{"compound": "Zr₂S₅", "space_group": "#12", "method": "r2SCAN+rVV10", "theoretical band gap [eV]": 1.2}
{"compound": "RhSiSe₃Cl", "space_group": "#11", "method": "r2SCAN+rVV10", "theoretical band gap [eV]": 0.8}
{"compound": "Tl₂ZnSnTe₄", "space_group": "#121", "method": "r2SCAN+rVV10", "theoretical band gap [eV]": 0.5}
{"compound": "NiCr₂ZrO₆", "space_group": "#7", "method": "r2SCAN+U", "theoretical band gap [eV]": 2.3}
{"compound": "Th₅AuSiAs₃", "space_group": "#44", "method": "HSE06 hybrid DFT", "theoretical band gap [eV]": 0.0}
{"compound": "FeV(BO₃)₂", "space_group": "#13", "method": "r2SCAN+U", "theoretical band gap [eV]": 1.3}
{"compound": "KLiMgTe₂", "space_group": "#119", "method": "r2SCAN+rVV10", "theoretical band gap [eV]": 2.8}
{"compound": "CuGe₂O₅", "space_group": "#140", "method": "r2SCAN meta-GGA", "theoretical band gap [eV]": 1.4}
{"compound": "Cu₂GeSb₂S₆", "space_group": "#121", "method": "optB86b-vdW", "theoretical band gap [eV]": 0.8}
{"compound": "CoTiW₂S₆", "space_group": "#187", "method": "r2SCAN+rVV10", "theoretical band gap [eV]": 0.0}
{"compound": "RhSbS₃", "space_group": "#62", "method": "HSE06 hybrid DFT", "theoretical band gap [eV]": 1.1}
{"compound": "ordered Sn₀.₅Ge₀.₅O₂", "space_group": "#141", "method": "r2SCAN+rVV10", "theoretical band gap [eV]": 2.2}
{"compound": "Y₄MnFe₃O₁₂", "space_group": "#7", "method": "r2SCAN meta-GGA", "theoretical band gap [eV]": 0.7}
{"compound": "Sr₅VSb₄", "space_group": "#1", "method": "r2SCAN meta-GGA", "theoretical band gap [eV]": 0.1}
{"compound": "ZnHfMoO₆", "space_group": "#113", "method": "r2SCAN meta-GGA", "theoretical band gap [eV]": 2.2}
{"compound": "Bi₂B₆O₉", "space_group": "#150", "method": "HSE06 hybrid DFT", "theoretical band gap [eV]": 1.1}
{"compound": "CuMn₂O₄", "space_group": "#2", "method": "r2SCAN+U", "theoretical band gap [eV]": 1.4}
{"compound": "BaCo₂NbN₃", "space_group": "#14", "method": "r2SCAN meta-GGA", "theoretical band gap [eV]": 0.0}
{"compound": "CrThS₃", "space_group": "#62", "method": "HSE06 hybrid DFT", "theoretical band gap [eV]": 1.9}
{"compound": "Mn₂Si", "space_group": "#225", "method": "HSE06 hybrid DFT", "theoretical band gap [eV]": 0.4}
{"compound": "BaSnMoO6", "space_group": "P-1", "method": "r2SCAN meta-GGA", "theoretical band gap [eV]": 1.7}
{"compound": "alpha-Rh₂O₃", "method": "HSE06 hybrid DFT", "theoretical band gap [eV]": 2.5, "experiment": "band gap 1.4 eV (I)"}
{"compound": "Sr₅PtC₂S₂", "space_group": "#63", "method": "r2SCAN meta-GGA", "theoretical band gap [eV]": 0.0}
{"compound": "SrAcFe₃O₇", "space_group": "#4", "method": "r2SCAN+U", "theoretical band gap [eV]": 3.2}
{"compound": "La₂GdScRuI₅", "space_group": "#1", "method": "HSE06 hybrid DFT", "theoretical band gap [eV]": 0.4}
{"compound": "Cs₃Al₂H₉", "space_group": "#194", "method": "r2SCANh", "theoretical band gap [eV]": 4.4}
{"compound": "K₄PbO₄", "space_group": "#2", "method": "DD-RSH-CAM with spin-orbit coupling", "theoretical band gap [eV]": 5.3}
{"compound": "Zr2TiMo4Se14", "space_group": "P312", "method": "HSE06 hybrid DFT", "theoretical band gap [eV]": 0.7}
{"compound": "Ti₂Zn₃Si", "space_group": "#123", "method": "r2SCAN meta-GGA", "theoretical band gap [eV]": 0.0}
{"compound": "In₂MoO₆", "space_group": "#60", "method": "r2SCAN meta-GGA", "theoretical band gap [eV]": 2.3}
{"compound": "Be₁₅SiB₂C₆", "space_group": "#115", "method": "HSE06 hybrid DFT", "theoretical band gap [eV]": 1.1}
{"compound": "MgC₂", "space_group": "#136", "method": "r2SCAN+rVV10", "theoretical band gap [eV]": 2.8}